RPBE + transition-state theory with a kT/h prefactor run on a Si dangling bond (backed by two Si and one O) near the interface of SiO2 on Si0.75Ge0.25(001) strained to Si, 0.7 Å into the Si0.75Ge0.25 from interface 2, total charge 0, reaction: Si-H + HF → Si-F + H2 (remark: one path at one site in one model; an end point may not be fully relaxed; the products have a lower arrangement; not checked against measurements) finished: zero-point-corrected log10 of the reverse reaction rate in s⁻¹ at 125 °C = -2.9, zero-point-corrected log10 of the reverse reaction rate in s⁻¹ at 400 °C = 3.8
HISS + transition-state theory with a kT/h prefactor run on N dangling bond (backed by three Si) near the interface of Si3N4 on Si(111), 5.2 Å into the amorphous Si3N4 from interface 1, total charge 0, reaction: N• + H2 → N-H + H (remark: one path at one site in one model; not checked against measurements) finished: zero-point-corrected log10 of the reverse reaction rate in s⁻¹ at 125 °C = 6.1, zero-point-corrected log10 of the reverse reaction rate in s⁻¹ at 400 °C = 9.1
HISS + transition-state theory with a kT/h prefactor run on As dangling bond (backed by two Ga and one As) near the interface of Al2O3 on As-terminated GaAs(001), 1.6 Å into the GaAs from interface 2, the lower As-terminated (001) face of GaAs against Al2O3, total charge 0, reaction: As• + H2 → As-H + H (remark: one path at one site in one model; the bonds that change differ from those named; the released atom ends up bonded, not free; not checked against measurements) finished: zero-point-corrected log10 of the reverse reaction rate in s⁻¹ at 125 °C = 8.0, zero-point-corrected log10 of the reverse reaction rate in s⁻¹ at 400 °C = 10.2
r²SCAN+rVV10 + transition-state theory with a kT/h prefactor run on •N=Si2 center near the Si3N4 interface with polar Al0.25Ga0.75N surfaces, 5.5 Å into the amorphous Si3N4 from interface 1, the metal face, (0001), of Al0.25Ga0.75N against Si3N4, total charge 0, reaction: N• + H2 → N-H + H (remark: one path at one site in one model; the released atom ends up bonded, not free; not checked against measurements) finished: zero-point-corrected log10 of the reverse reaction rate in s⁻¹ at 125 °C = 0.1, zero-point-corrected log10 of the reverse reaction rate in s⁻¹ at 400 °C = 5.6
HISS + transition-state theory with a kT/h prefactor run on a Si dangling bond (backed by three Si) near the interface of HfO2/SiO2 on Si(001), 0.6 Å into the Si from interface 4, the lower (001) face of Si against SiO2, total charge 0, reaction: Si-H + H2O → Si-OH + H2 (remark: one path at one site in one model; an end point may not be fully relaxed; more than one step, with one saddle converged; the products have a lower arrangement; not checked against measurements) finished: zero-point-corrected log10 of the reverse reaction rate in s⁻¹ at 125 °C = -11.1, zero-point-corrected log10 of the reverse reaction rate in s⁻¹ at 400 °C = -1.1
HSE06 + transition-state theory with a kT/h prefactor run on O vacancy near the interface of SiO2 deposited on the polar faces of Al0.25Ga0.75N, 1.0 Å into the amorphous SiO2 from interface 1, the metal face, (0001), of Al0.25Ga0.75N against SiO2, total charge 0, reaction: the O vacancy + H2 → 2 H on its cations (remark: one path at one site in one model; not checked against measurements) finished: zero-point-corrected log10 of the reverse reaction rate in s⁻¹ at 125 °C = -3.5, zero-point-corrected log10 of the reverse reaction rate in s⁻¹ at 400 °C = 3.4
r²SCAN + transition-state theory with a kT/h prefactor run on regular network O atom close to the interface of amorphous Al2O3 on amorphous InGa3Zn2O8, 0.4 Å into the amorphous Al2O3 from interface 2, total charge +1, reaction: O-H → H on another O, sought towards the channel's middle (remark: one path at one site in one model; not checked against measurements) finished: zero-point-corrected log10 of the reverse reaction rate in s⁻¹ at 125 °C = 2.7, zero-point-corrected log10 of the reverse reaction rate in s⁻¹ at 400 °C = 7.1
r²SCAN+rVV10 + transition-state theory with a kT/h prefactor run on Ga3≡N• dangling bond near the Al2O3/GaN(0001) interface, 1.0 Å into the GaN from interface 2, the N face, (000-1), of GaN against Al2O3, total charge 0, reaction: N• + H2 → N-H + H (remark: one path at one site in one model; not checked against measurements) finished: zero-point-corrected log10 of the reverse reaction rate in s⁻¹ at 125 °C = 6.7, zero-point-corrected log10 of the reverse reaction rate in s⁻¹ at 400 °C = 9.5